Relaxed structures from a DFT study of interstitial O near the interface of GeO2 on Ge(001)

They can include metastable forms and reference structures, such as a clean host or a free molecule. Learned potentials proposed many of the starting structures, and made any amorphous part.

A periodic cell (Ge124H6O64), relaxed in r2SCAN:
194
Lattice="11.3532 0 0 0 11.3532 0 0.4811 -0.3806 28.5721" pbc="T T T"
H 4.371 9.254 0.037
O 5.029 4.813 0.098
O 5.797 0.564 0.583
O 3.179 2.814 0.811
O 8.598 8.221 0.776
H 11.166 5.409 1.004
Ge 7.228 1.361 1.298
Ge 2.046 7.425 1.268
Ge 9.779 9.465 1.305
Ge 1.984 1.64 1.43
Ge 4.298 4.015 1.502
Ge 10.2 4.342 1.512
Ge 3.883 9.15 1.464
Ge 7.474 7.1 1.645
Ge 0.215 8.386 2.645
Ge 8.619 11.18 2.637
Ge 0.197 2.737 2.745
Ge 2.96 5.622 2.731
Ge 3.076 11.161 2.678
Ge 5.935 2.777 2.819
Ge 5.754 8.341 2.839
Ge 8.764 5.58 3.008
Ge 4.509 1.234 4.135
Ge 10.089 1.25 4.076
Ge 1.55 9.869 4.13
Ge 1.57 4.185 4.179
Ge 7.204 9.845 4.154
Ge 7.283 4.156 4.302
Ge 4.418 6.894 4.259
Ge 10.238 7.029 4.25
Ge 3.04 2.701 5.506
Ge 8.698 8.442 5.549
Ge 8.729 2.677 5.59
Ge 2.985 8.409 5.562
Ge 0.139 11.244 5.57
Ge 5.873 11.239 5.643
Ge 5.835 5.532 5.695
Ge 0.222 5.569 5.674
Ge 1.586 1.325 6.957
Ge 7.311 1.287 7.041
Ge 4.421 4.068 7.031
Ge 10.124 4.124 7.023
Ge 7.296 7.01 6.996
Ge 4.422 9.807 7.004
Ge 10.099 9.828 7.014
Ge 1.636 6.988 7.056
Ge 2.995 -0.103 8.379
Ge 0.2 2.724 8.441
Ge 5.871 2.692 8.442
Ge 3.034 5.519 8.443
Ge 8.692 5.568 8.403
Ge 0.169 8.394 8.425
Ge 5.865 8.402 8.424
Ge 8.723 11.237 8.464
Ge 4.404 1.295 9.829
Ge 7.286 4.149 9.823
Ge 4.474 6.932 9.828
Ge 10.106 6.968 9.846
Ge 1.599 9.828 9.809
Ge 10.146 1.305 9.882
Ge 1.597 4.14 9.892
Ge 7.288 9.819 9.856
Ge 5.835 -0.104 11.222
Ge 3.017 8.367 11.171
Ge 0.215 -0.142 11.28
Ge 3.037 2.719 11.302
Ge 8.721 2.775 11.253
Ge 5.879 5.524 11.274
Ge 11.518 5.573 11.295
Ge 8.7 8.382 11.278
Ge 4.627 9.575 12.545
Ge 7.205 1.393 12.586
Ge 1.627 1.272 12.719
Ge 4.431 4.167 12.732
Ge 7.354 6.872 12.689
Ge 1.598 7.035 12.66
Ge 10.136 9.809 12.687
Ge 10.138 4.141 12.753
Ge 8.623 -0.044 13.889
O 3.824 10.186 14.004
Ge 11.578 2.678 14.111
Ge 2.972 5.614 14.089
Ge 5.907 8.225 14.082
Ge 5.841 2.741 14.152
Ge 8.744 5.567 14.18
Ge 0.248 8.441 14.165
Ge 2.77 0.141 14.59
Ge 7.265 9.846 15.272
Ge 10.025 1.261 15.391
Ge 1.622 4.152 15.511
Ge 7.231 4.206 15.574
Ge 10.181 7.005 15.591
Ge 4.268 7.074 15.59
Ge 4.513 1.409 15.775
Ge 1.421 9.868 15.872
Ge 9.071 8.95 16.606
Ge 8.912 2.917 16.783
Ge 10.735 10.781 16.811
Ge 5.999 -0.222 16.868
Ge 11.341 5.291 16.916
Ge 5.624 5.542 16.899
Ge 3.346 3.174 17.004
O 10.09 4.107 17.32
Ge 2.926 8.461 17.281
O 4.441 4.43 17.641
H 6.971 0.56 17.753
O 6.434 6.488 18.171
O 8.338 8.834 18.232
O 8.425 2.182 18.326
H 0.577 5.622 18.268
O 10.661 0.176 18.43
O 2.498 2.553 18.43
Ge 4.697 9.748 18.392
O 2.079 7.478 18.577
O 3.959 -0.234 19.244
O 10.659 7.528 19.325
O 6.709 3.914 19.567
O 5.494 8.766 19.649
Ge 9.17 8.403 19.707
O 1.063 9.783 19.701
Ge 8.219 3.03 19.828
Ge 6.351 7.244 19.752
Ge 0.938 8.039 19.796
Ge 11.014 10.806 19.969
Ge 2.575 2.979 20.12
O 9.607 4.016 20.19
O 3.82 4.163 20.394
O 1.094 3.784 20.529
O 7.942 7.459 20.493
O 9.686 9.828 20.594
Ge 5.494 4.426 20.741
Ge 3.95 0.243 20.912
O 5.604 6.159 20.921
O 11.441 0.762 21.001
O 2.801 1.539 21.075
O 8.023 1.912 21.156
O 5.565 0.747 21.345
Ge 10.915 3.917 21.341
O 1.232 7.605 21.465
O 3.5 10.221 21.877
Ge 6.564 1.938 22.127
O 10.841 5.466 22.097
O 5.913 3.566 22.212
O 10.648 2.782 22.636
O 5.696 8.426 22.581
Ge 11.194 1.127 22.69
Ge 0.415 6.756 22.774
Ge 4.419 9.502 23.168
O 10.013 0.019 23.278
O 3.409 2.816 23.583
O 10.453 7.595 23.623
O 1.253 0.991 23.713
O 7.711 6.436 23.705
O 6.982 1.528 23.753
Ge 6.12 7.187 23.774
O 4.675 6.148 23.943
O 1.702 6.261 23.857
H 3.924 3.541 23.958
O 3.222 8.63 24.094
O 5.009 10.834 24.139
Ge 3.184 6.938 24.529
Ge 2.108 2.241 24.589
Ge 9.247 6.744 24.603
O 7.903 10.348 24.645
Ge 6.545 0.101 24.651
Ge 9.497 -0.276 24.928
O 1.029 3.579 24.881
O 10.055 5.263 25.09
O 6.021 8.235 25.188
O 10.47 9.787 25.564
H 9.466 0.965 25.794
O 2.824 1.522 26.014
Ge 11.248 4.324 25.965
O 8.741 7.637 26.036
O 6.395 0.683 26.296
O 3.088 6.696 26.261
Ge 7.097 8.017 26.534
O 1.704 10.198 26.455
O 10.394 3.008 26.763
O 0.466 7.735 26.891
Ge 11.536 9.453 26.879
Ge 2.66 0.156 27.071
O 0.851 5.115 27.21
O 6.399 6.608 27.288
Ge 1.743 6.632 27.411
O 6.918 9.462 27.506
O 4.191 10.764 27.483
O 8.139 4.352 27.632
Ge 5.933 10.935 27.559
Ge 9.373 3.219 28.189
Ge 6.968 5.403 28.43
O 10.832 9.919 28.417
O 1.777 0.66 28.495
O 8.614 1.647 28.494

A periodic cell (Ge124H6O64), relaxed in r2SCAN:
194
Lattice="11.3532 0 0 0 11.3532 0 0.4811 -0.3806 28.5721" pbc="T T T"
H 4.349 9.259 0.026
O 5.013 4.814 0.087
O 5.792 0.564 0.575
O 3.156 2.83 0.798
O 8.581 8.228 0.769
H 11.148 5.423 0.997
Ge 7.217 1.365 1.291
Ge 2.034 7.427 1.267
Ge 9.765 9.47 1.293
Ge 1.965 1.651 1.412
Ge 4.282 4.022 1.491
Ge 10.184 4.355 1.506
Ge 3.867 9.159 1.454
Ge 7.458 7.107 1.636
Ge 0.202 8.394 2.634
Ge 8.611 11.189 2.631
Ge 0.184 2.752 2.738
Ge 2.951 5.633 2.731
Ge 3.062 11.177 2.664
Ge 5.921 2.785 2.804
Ge 5.741 8.357 2.831
Ge 8.749 5.593 3.003
Ge 4.495 1.253 4.122
Ge 10.077 1.263 4.065
Ge 1.534 9.886 4.11
Ge 7.193 9.861 4.146
Ge 1.559 4.197 4.171
Ge 10.225 7.045 4.238
Ge 7.262 4.166 4.284
Ge 4.407 6.91 4.252
Ge 3.034 2.723 5.51
Ge 2.969 8.433 5.55
Ge 8.689 8.458 5.546
Ge 8.711 2.691 5.576
Ge 0.132 11.259 5.561
Ge 5.859 11.261 5.635
Ge 5.823 5.543 5.686
Ge 0.21 5.589 5.666
Ge 1.581 1.336 6.942
Ge 7.29 1.315 7.032
Ge 4.406 4.104 7.039
Ge 10.106 4.139 6.997
Ge 1.62 7.018 7.04
Ge 7.284 7.019 6.978
Ge 4.409 9.828 6.987
Ge 10.087 9.852 7.006
Ge 2.995 -0.079 8.387
Ge 0.196 2.751 8.41
Ge 8.685 5.585 8.399
Ge 0.158 8.419 8.433
Ge 5.861 8.422 8.403
Ge 8.696 -0.101 8.458
Ge 5.849 2.715 8.456
Ge 3.01 5.569 8.452
Ge 4.407 1.3 9.843
Ge 10.136 1.332 9.832
Ge 7.272 4.186 9.823
Ge 4.458 7.002 9.825
Ge 10.095 6.983 9.845
Ge 1.597 9.846 9.813
Ge 7.263 9.828 9.844
Ge 1.603 4.136 9.862
Ge 8.734 2.799 11.239
Ge 3.031 8.426 11.249
Ge 5.819 -0.127 11.255
Ge 11.524 -0.126 11.263
Ge 3.032 2.721 11.328
Ge 5.867 5.6 11.279
Ge 11.523 5.571 11.271
Ge 8.682 8.405 11.28
Ge 7.262 1.369 12.53
Ge 1.593 7.023 12.634
Ge 1.574 1.273 12.673
Ge 4.431 4.225 12.689
Ge 10.107 4.193 12.731
Ge 7.264 6.996 12.71
Ge 4.43 9.807 12.711
Ge 10.155 9.783 12.678
O 4.366 1.395 13.077
Ge 8.655 -0.042 13.907
Ge 5.628 2.487 14.025
Ge 3.332 0.206 14.108
Ge 11.553 2.692 14.103
Ge 2.993 5.633 14.109
Ge 8.667 5.607 14.2
Ge 0.29 8.422 14.172
Ge 5.787 8.361 14.168
Ge 7.311 9.868 15.327
Ge 10.08 1.236 15.392
Ge 7.171 4.098 15.432
Ge 1.659 4.11 15.477
Ge 10.196 6.982 15.53
Ge 4.282 7.04 15.652
Ge 1.685 9.896 15.656
Ge 4.636 1.267 15.95
Ge 9.176 8.946 16.58
Ge 10.947 10.734 16.735
Ge 8.922 2.928 16.757
Ge 11.37 5.274 16.875
Ge 5.703 5.466 16.926
Ge 3.343 3.09 17.031
Ge 6.123 11.047 17.077
O 10.128 4.087 17.293
Ge 2.875 8.399 17.312
O 4.45 4.372 17.587
H 7.071 0.394 18.044
H 0.593 5.651 18.221
O 6.4 6.448 18.239
O 8.412 8.793 18.188
O 8.458 2.18 18.303
O 10.823 0.142 18.355
Ge 4.678 9.648 18.432
O 2.416 2.614 18.465
O 2.108 7.421 18.669
O 3.943 11.056 19.247
O 10.681 7.499 19.389
O 6.755 3.892 19.585
Ge 9.197 8.405 19.697
O 5.454 8.7 19.73
Ge 8.267 3.005 19.82
Ge 6.359 7.21 19.817
O 1.108 9.744 19.77
Ge 0.96 8.003 19.863
Ge 11.07 10.802 19.928
Ge 2.6 2.988 20.16
O 9.669 3.974 20.178
O 3.882 4.148 20.367
O 7.963 7.49 20.504
O 9.696 9.871 20.523
O 1.168 3.814 20.685
Ge 5.545 4.385 20.773
Ge 3.967 0.206 20.905
O 11.45 0.774 20.965
O 5.692 6.106 21.02
O 2.852 1.529 21.077
O 8.06 1.862 21.125
O 5.6 0.675 21.324
Ge 10.931 3.899 21.383
O 1.245 7.564 21.531
O 3.494 10.21 21.894
Ge 6.605 1.865 22.101
O 5.936 3.483 22.221
O 10.809 5.438 22.156
O 10.614 2.74 22.646
O 5.685 8.397 22.586
Ge 11.189 1.094 22.662
Ge 0.4 6.725 22.821
O 10.031 -0.044 23.244
Ge 4.413 9.478 23.175
O 3.39 2.824 23.57
O 10.437 7.581 23.649
O 1.252 0.972 23.685
O 7.037 1.455 23.724
O 7.698 6.406 23.725
Ge 6.106 7.156 23.777
O 1.677 6.239 23.925
H 3.922 3.523 23.97
O 4.66 6.122 23.963
O 3.214 8.609 24.101
O 5.018 10.806 24.145
Ge 6.564 0.056 24.644
Ge 2.094 2.224 24.567
Ge 9.231 6.726 24.621
Ge 3.176 6.922 24.551
O 7.92 10.299 24.652
Ge 9.514 -0.311 24.899
O 1.003 3.55 24.869
O 10.042 5.251 25.117
O 6.011 8.22 25.183
O 10.494 9.765 25.55
H 9.486 0.943 25.747
O 2.814 1.503 25.988
Ge 11.247 4.307 25.966
O 8.729 7.626 26.051
O 6.412 0.665 26.28
O 3.095 6.705 26.289
Ge 7.082 8.011 26.532
O 1.717 10.165 26.474
O 10.39 2.996 26.771
O 11.804 7.716 26.921
Ge 11.536 9.435 26.881
Ge 2.653 0.15 27.062
O 0.866 5.091 27.205
O 6.378 6.604 27.286
Ge 1.739 6.617 27.421
O 6.899 9.451 27.51
O 4.189 10.78 27.485
O 8.124 4.349 27.628
Ge 5.931 10.934 27.551
Ge 9.361 3.22 28.185
Ge 6.954 5.402 28.424
O 10.816 9.924 28.405
O 1.762 0.67 28.477
O 8.606 1.647 28.489

A periodic cell (Ge124H6O64, charge +1, net moment 1 μB), relaxed in r2SCAN:
194
Lattice="11.3532 0 0 0 11.3532 0 0.4811 -0.3806 28.5721" pbc="T T T"
H 4.377 9.24 0.026
O 5.03 4.804 0.094
O 5.801 0.551 0.583
O 3.178 2.809 0.814
O 8.596 8.217 0.777
H 11.173 5.407 1.006
Ge 2.042 7.414 1.249
Ge 7.228 1.356 1.283
Ge 9.78 9.46 1.292
Ge 1.98 1.633 1.417
Ge 3.881 9.138 1.449
Ge 4.3 4.01 1.494
Ge 10.199 4.338 1.495
Ge 7.472 7.09 1.631
Ge 0.218 8.376 2.639
Ge 8.622 11.178 2.634
Ge 0.192 2.734 2.736
Ge 2.957 5.623 2.728
Ge 3.078 11.151 2.668
Ge 5.938 2.769 2.819
Ge 5.753 8.336 2.831
Ge 8.765 5.572 2.999
Ge 4.51 1.225 4.122
Ge 10.091 1.245 4.068
Ge 7.205 9.839 4.14
Ge 1.552 9.862 4.119
Ge 1.57 4.178 4.165
Ge 10.238 7.022 4.236
Ge 7.285 4.15 4.294
Ge 4.422 6.888 4.25
Ge 3.04 2.695 5.505
Ge 8.699 8.435 5.547
Ge 8.733 2.67 5.591
Ge 2.986 8.403 5.562
Ge 0.143 11.238 5.567
Ge 5.875 11.23 5.642
Ge 5.837 5.526 5.694
Ge 0.225 5.566 5.671
Ge 1.588 1.318 6.951
Ge 7.311 1.281 7.034
Ge 4.422 4.063 7.024
Ge 10.129 4.119 7.015
Ge 1.638 6.983 7.05
Ge 7.298 7.004 6.991
Ge 4.425 9.8 6.998
Ge 10.1 9.824 7.005
Ge 2.998 -0.108 8.384
Ge 0.203 2.717 8.444
Ge 5.871 2.687 8.446
Ge 3.035 5.512 8.447
Ge 8.698 5.562 8.407
Ge 0.17 8.392 8.429
Ge 5.869 8.395 8.428
Ge 8.726 11.23 8.469
Ge 4.405 1.29 9.829
Ge 7.288 4.143 9.82
Ge 4.475 6.928 9.826
Ge 10.111 6.964 9.844
Ge 1.601 9.825 9.809
Ge 10.149 1.299 9.88
Ge 1.6 4.132 9.891
Ge 7.289 9.814 9.856
Ge 5.838 -0.108 11.23
Ge 3.018 8.36 11.179
Ge 0.219 -0.144 11.292
Ge 3.038 2.711 11.313
Ge 8.721 2.77 11.262
Ge 5.884 5.521 11.281
Ge 11.522 5.568 11.304
Ge 8.705 8.377 11.286
Ge 7.207 1.387 12.589
Ge 4.626 9.573 12.551
Ge 1.627 1.27 12.73
Ge 4.435 4.162 12.731
Ge 7.354 6.872 12.694
Ge 1.6 7.031 12.664
Ge 10.142 9.8 12.69
Ge 10.138 4.138 12.756
Ge 8.625 -0.052 13.903
O 3.815 10.178 14.006
Ge 11.577 2.68 14.122
Ge 2.977 5.608 14.102
Ge 5.907 8.223 14.091
Ge 5.843 2.735 14.165
Ge 8.745 5.565 14.19
Ge 0.253 8.435 14.182
Ge 2.771 0.135 14.603
Ge 7.26 9.844 15.281
Ge 10.028 1.256 15.395
Ge 1.622 4.151 15.519
Ge 7.233 4.203 15.577
Ge 10.179 7.002 15.6
Ge 4.268 7.076 15.594
Ge 4.516 1.405 15.785
Ge 1.421 9.864 15.885
Ge 9.067 8.949 16.619
Ge 8.91 2.909 16.796
Ge 10.735 10.779 16.825
Ge 6.001 -0.224 16.884
Ge 11.342 5.288 16.933
Ge 5.627 5.542 16.913
Ge 3.345 3.17 17.018
O 10.095 4.095 17.312
Ge 2.928 8.459 17.3
O 4.437 4.434 17.64
H 6.976 0.562 17.762
O 6.425 6.498 18.177
O 8.338 8.832 18.241
O 8.415 2.18 18.332
H 0.576 5.609 18.288
O 10.654 0.175 18.437
O 2.49 2.555 18.436
Ge 4.699 9.749 18.411
O 2.073 7.474 18.579
O 3.958 -0.23 19.248
O 10.658 7.527 19.32
O 6.714 3.922 19.574
Ge 9.171 8.398 19.718
O 5.497 8.768 19.662
O 1.06 9.782 19.693
Ge 8.219 3.031 19.839
Ge 6.35 7.243 19.768
Ge 0.934 8.039 19.802
Ge 11.013 10.805 19.979
Ge 2.573 2.98 20.131
O 9.618 4.007 20.18
O 3.828 4.156 20.387
O 1.099 3.796 20.538
O 7.944 7.452 20.499
O 9.688 9.823 20.602
Ge 5.496 4.424 20.751
Ge 3.947 0.246 20.92
O 5.6 6.157 20.93
O 11.438 0.764 21.005
O 2.791 1.536 21.079
O 8.023 1.913 21.164
O 5.563 0.753 21.343
Ge 10.916 3.92 21.344
O 1.229 7.608 21.469
O 3.499 10.218 21.873
Ge 6.563 1.937 22.134
O 10.83 5.473 22.09
O 5.915 3.566 22.221
O 10.65 2.787 22.64
O 5.691 8.422 22.577
Ge 11.188 1.129 22.694
Ge 0.408 6.756 22.776
Ge 4.414 9.497 23.167
O 10.002 0.023 23.278
O 3.413 2.807 23.578
O 10.447 7.596 23.625
O 1.248 0.985 23.717
O 7.706 6.431 23.702
O 6.98 1.523 23.759
Ge 6.114 7.181 23.768
O 4.67 6.142 23.939
O 1.693 6.257 23.86
H 3.933 3.527 23.957
O 3.216 8.625 24.09
O 5.002 10.829 24.14
Ge 3.18 6.933 24.521
Ge 2.111 2.234 24.584
Ge 9.241 6.739 24.599
O 7.896 10.341 24.648
Ge 6.539 0.094 24.65
Ge 9.49 -0.279 24.927
O 1.04 3.578 24.877
O 10.054 5.259 25.083
O 6.013 8.23 25.183
O 10.469 9.783 25.559
H 9.457 0.955 25.801
O 2.827 1.514 26.009
Ge 11.248 4.318 25.95
O 8.735 7.626 26.037
O 6.388 0.676 26.297
O 3.082 6.695 26.256
Ge 7.09 8.013 26.525
O 1.709 10.182 26.459
O 10.395 2.999 26.75
O 11.804 7.729 26.904
Ge 11.532 9.448 26.871
Ge 2.659 0.148 27.063
O 0.842 5.107 27.207
O 6.387 6.606 27.285
Ge 1.733 6.622 27.395
O 6.91 9.45 27.509
O 4.186 10.763 27.503
O 8.137 4.346 27.618
Ge 5.929 10.925 27.556
Ge 9.372 3.214 28.169
Ge 6.966 5.397 28.412
O 10.829 9.92 28.413
O 1.772 0.657 28.487
O 8.614 1.644 28.486

A periodic cell (Ge124H6O64, charge -1, net moment 1 μB), relaxed in r2SCAN:
194
Lattice="11.3532 0 0 0 11.3532 0 0.4811 -0.3806 28.5721" pbc="T T T"
H 4.341 9.268 0.04
O 5.007 4.817 0.075
O 5.785 0.562 0.581
O 3.158 2.821 0.778
O 8.571 8.223 0.756
H 11.135 5.423 0.995
Ge 7.21 1.366 1.303
Ge 2.026 7.434 1.277
Ge 9.754 9.466 1.29
Ge 1.967 1.651 1.416
Ge 4.274 4.019 1.48
Ge 10.178 4.357 1.522
Ge 3.86 9.166 1.47
Ge 7.45 7.11 1.643
Ge 0.186 8.395 2.64
Ge 8.602 11.182 2.632
Ge 0.183 2.748 2.74
Ge 2.943 5.623 2.724
Ge 3.051 11.181 2.683
Ge 5.907 2.789 2.811
Ge 5.733 8.355 2.84
Ge 8.739 5.597 3.014
Ge 4.488 1.254 4.141
Ge 10.074 1.257 4.063
Ge 1.516 9.885 4.12
Ge 1.55 4.197 4.179
Ge 4.396 6.897 4.25
Ge 7.186 9.858 4.158
Ge 7.25 4.169 4.294
Ge 10.213 7.047 4.256
Ge 3.02 2.723 5.518
Ge 2.958 8.421 5.538
Ge 8.707 2.687 5.565
Ge 8.674 8.458 5.566
Ge 0.108 11.251 5.575
Ge 5.853 11.254 5.65
Ge 5.813 5.547 5.7
Ge 0.201 5.587 5.678
Ge 1.567 1.328 6.947
Ge 7.304 1.309 7.032
Ge 4.394 4.102 7.048
Ge 10.084 4.136 7
Ge 1.606 7.031 7.047
Ge 7.27 7.026 7.008
Ge 4.398 9.799 6.984
Ge 10.064 9.848 7.04
Ge 0.147 2.72 8.405
Ge 5.878 2.723 8.432
Ge 3.02 5.603 8.447
Ge 8.662 5.571 8.412
Ge 5.829 8.41 8.443
Ge 2.964 11.222 8.362
Ge 8.687 -0.089 8.501
Ge 0.153 8.427 8.455
Ge 4.411 1.273 9.746
Ge 1.55 4.171 9.787
Ge 10.072 6.983 9.848
Ge 10.166 1.29 9.905
Ge 7.22 4.215 9.857
Ge 4.48 6.956 9.901
Ge 7.235 9.834 9.886
Ge 1.552 9.881 9.862
Ge 3.01 2.726 11.097
Ge 8.699 2.793 11.203
Ge 3.015 8.437 11.229
Ge 5.759 -0.103 11.28
Ge 11.501 5.562 11.272
Ge 8.66 8.395 11.306
Ge 0.324 0.007 11.415
Ge 5.721 5.429 11.412
Ge 7.231 1.388 12.554
Ge 1.593 7.019 12.626
Ge 10.171 9.829 12.617
Ge 10.07 4.168 12.718
Ge 7.199 6.943 12.656
Ge 4.378 9.811 12.758
Ge 1.908 1.528 12.947
Ge 4.171 3.862 12.951
Ge 8.627 -0.074 13.865
O 3.08 2.657 13.942
Ge 11.505 2.738 14.132
Ge 2.935 5.642 14.138
Ge 8.666 5.635 14.14
Ge 5.801 8.352 14.134
Ge 11.558 8.376 14.112
Ge 5.941 2.688 14.195
Ge 3.036 -0.183 14.35
Ge 7.3 9.856 15.311
Ge 10.023 1.243 15.35
Ge 1.599 4.149 15.537
Ge 7.292 4.191 15.569
Ge 10.171 6.956 15.563
Ge 4.273 7.051 15.623
Ge 4.564 1.253 15.683
Ge 1.549 9.726 15.725
Ge 9.16 8.943 16.554
Ge 10.885 10.768 16.702
Ge 8.951 2.886 16.806
Ge 3.33 3.041 16.927
Ge 5.638 5.465 16.894
Ge 6.065 11.12 16.947
Ge 11.339 5.279 16.951
Ge 2.947 8.403 17.313
O 10.108 4.072 17.379
O 4.497 4.263 17.543
H 7.022 0.484 17.895
O 6.388 6.418 18.21
O 8.409 8.798 18.174
O 10.834 0.168 18.33
H 0.456 5.71 18.32
O 8.469 2.144 18.353
O 2.546 2.467 18.424
Ge 4.722 9.715 18.397
O 2.111 7.438 18.635
O 3.966 11.079 19.259
O 10.686 7.519 19.408
O 6.736 3.882 19.577
Ge 9.194 8.421 19.681
O 5.477 8.719 19.677
O 1.113 9.761 19.736
Ge 8.251 3.012 19.839
Ge 6.362 7.217 19.768
Ge 0.975 8.021 19.84
Ge 11.073 10.814 19.896
Ge 2.618 2.964 20.085
O 9.621 4.02 20.214
O 3.846 4.179 20.341
O 1.13 3.765 20.501
O 7.96 7.492 20.477
O 9.692 9.896 20.497
Ge 5.516 4.404 20.739
Ge 3.974 0.225 20.914
O 11.478 0.769 20.948
O 5.676 6.127 20.976
O 2.873 1.559 21.093
O 8.051 1.9 21.173
Ge 10.959 3.901 21.326
O 5.604 0.681 21.363
O 1.278 7.595 21.512
O 3.497 10.228 21.906
Ge 6.581 1.906 22.122
O 10.895 5.434 22.116
O 5.893 3.517 22.205
Ge 11.226 1.101 22.642
O 10.685 2.756 22.612
O 5.694 8.418 22.583
Ge 0.441 6.737 22.797
O 10.05 -0.016 23.23
Ge 4.425 9.499 23.181
O 3.403 2.836 23.593
O 10.463 7.573 23.626
O 1.276 0.97 23.683
O 7.719 6.427 23.709
O 6.998 1.519 23.756
Ge 6.127 7.179 23.772
O 1.713 6.249 23.905
H 3.919 3.547 23.993
O 4.685 6.142 23.967
O 3.233 8.624 24.114
O 5.026 10.821 24.16
Ge 2.102 2.227 24.578
Ge 9.254 6.733 24.609
Ge 3.198 6.936 24.557
O 7.929 10.345 24.627
Ge 6.566 0.092 24.653
Ge 9.528 -0.282 24.884
O 1.001 3.544 24.88
O 10.05 5.25 25.103
O 6.042 8.239 25.18
O 10.491 9.782 25.537
H 9.511 0.973 25.732
O 2.817 1.505 26
Ge 11.246 4.31 25.974
O 8.752 7.636 26.037
O 6.424 0.672 26.299
O 3.103 6.705 26.29
Ge 7.106 8.014 26.534
O 1.711 10.175 26.459
O 10.386 3.004 26.78
O 0.461 7.72 26.88
Ge 11.533 9.438 26.868
Ge 2.658 0.143 27.065
O 0.869 5.102 27.202
O 6.4 6.602 27.271
Ge 1.742 6.629 27.423
O 6.92 9.455 27.508
O 4.197 10.761 27.458
O 8.123 4.349 27.632
Ge 5.937 10.929 27.558
Ge 9.357 3.222 28.2
Ge 6.952 5.403 28.429
O 10.809 9.911 28.394
O 1.769 0.648 28.482
O 8.598 1.649 28.496
